{"formula": "Sb4SeTe5", "case": "sheet, +0.5% biaxial strain in its plane", "xc": "PET-MAD-S 1.6 (machine-learned potential)", "lowest zone-center optical phonon frequency (negative if imaginary) [cm⁻¹]": 36.22}
{"formula": "W2Mo", "sg": "P-3m1", "case": "+1.5% biaxial strain in the (0001) plane", "xc": "PET-MAD-S 1.6 (machine-learned potential)", "lowest zone-center optical phonon frequency (negative if imaginary) [cm⁻¹]": 154.0}
{"formula": "LaIn3", "sg": "Pm-3m", "xc": "vdW-DF-cx", "lowest zone-center optical phonon frequency (negative if imaginary) [cm⁻¹]": 67.90}
{"formula": "Cd3HgSTe3", "sg": "Pmm2", "xc": "Stillinger-Weber (force field)", "lowest zone-center optical phonon frequency (negative if imaginary) [cm⁻¹]": 53.95}